monoclinic hafnium oxide (P2$_1$/c), oxygen vacancy paired with strontium incorporated on the hafnium sublattice, charge +1, spin 1/2, on the O site with 3 Hf at a mean 2.08 Å, about C1 symmetry, nucleus: Sr with 7 O at 2.29 to 3.08 Å, part of the defect, 2.34 Å from the atom with the most spin by DD-PBE0 on HSE06 geometries (remark: this charge is never the stable one; the sign means little, as η is near 1) -> ⁸⁷Sr quadrupolar coupling constant C$_Q$ 124 MHz